Simulation summary

TM predicts that a neutral vacancy on the Te sublattice in tetragonal rubidium hexaiodotellurate (36 atoms per supercell, pure elements as reference) (remark: doubtful: it includes the strain energy of another functional's geometry) has a formation energy of 2.66 eV.
PBEsol predicts that Fe2Pd3Au (P4/mmm, No. 123) has a single-crystal elastic constant C13 of 159.8 GPa, a single-crystal elastic constant C33 of 254.2 GPa, a single-crystal elastic constant C44 of 86.20 GPa, a maximum site-projected spin moment of 2.999 μB, a Hill-averaged Poisson ratio of 0.341 and a vL (polycrystal) of 4.777 km/s.
HSE06 predicts that the Ni2CuAl4 (11-20) surface (R3m, No. 160) (slab thickness = 4.1 Å) (remark: doubtful: the k-mesh, or the interpolation on it, may be too coarse) has an average DOS within approximately ±0.2 eV of the Fermi level of 0.381 states/eV per atom.
PBEsol gives a Zr dopant on a Ca site (8-fold site) in Ca3RhZn3 (P-1, No. 2) (1 in every 12 substituted) an a of 3.975 angstrom, a b lattice parameter of 5.740 angstrom, a c-axis lattice parameter of 14.70 angstrom, an average nearest-neighbor distance at the 8-coordinate dopant site of 2.916 angstrom and a relative change in volume per atom of -2.434 %.
PBEsol gives LaAu3Al3 (Pmmn) (remark: without LO-TO splitting) an ω_max(Γ) of 348 cm⁻¹.
PBEsol predicts that GdCoB2 (Cc) has a ρ of 7.415 g cm⁻³, a mean nearest-neighbour distance of 1.987 angstrom, an a of 5.444 angstrom, a b lattice parameter of 5.460 angstrom, a c-axis lattice parameter of 7.261 angstrom and a lattice angle β of the conventional cell of 99.23 °.
r2SCAN+D3(BJ)-ATM gives a Ga dopant on a Mg site in MgVO3 (Cmcm, No. 63) (1 in every 6 substituted) a net spin magnetisation per cell of 7 μB and a maximum site-projected spin moment of 1.412 μB.
r2SCAN0 predicts that Li2CaBr4 (C2/m, No. 12) has a theoretical width of the largest electronic gap close to EF of 7.036 eV and a theoretical energy gap between occupied and unoccupied states of 7.036 eV.
HSE06 predicts that the AuIn8 (101) surface (I4/mmm, No. 139) (slab thickness = 8.2 Å) has a theoretical bandgap energy of 0.00 eV.
SG4 gives the ScZr5Ru4 (101) surface (P4/mmm, No. 123) (slab thickness = 12.7 Å) an electron work function of 3.70 eV.
DD-RSH-CAM gives ordered MoS1.5Te0.5 (Pmc21, No. 26) a theoretical width of the largest electronic gap close to EF of 1.204 eV and a theoretical energy gap between occupied and unoccupied states of 1.204 eV.
LDA predicts that BaMgPdAl (R3m, No. 160) has an average DOS within approximately ±0.2 eV of the Fermi level of 0.808 states/eV per atom and a mean carrier speed at the Fermi energy of 4.249 10⁵ m/s.
r2SCAN+SOC predicts that a S dopant on a P site (next to 3 Ta and 3 W) in TaW2MoP4 (P-6m2, No. 187) (1 in every 16 substituted) (remark: doubtful: it includes the strain energy of another functional's geometry) has a substitution energy of 0.51 eV.
optB88-vdW predicts that AuBi (P63/mmc, No. 194) has an average DOS within approximately ±0.4 eV of the Fermi level of 0.395 states/eV per atom.
PET-OMat-S (machine-learned potential) gives CoCu5Al4 (C2/m, No. 12) a volume of 13.5 Å³ per atom.
HSE06 gives the ordered Mg0.4Cd0.6Te (100) surface (C2, No. 5) (slab thickness = 15.3 Å) a conduction band minimum below the vacuum level of 3.99 eV.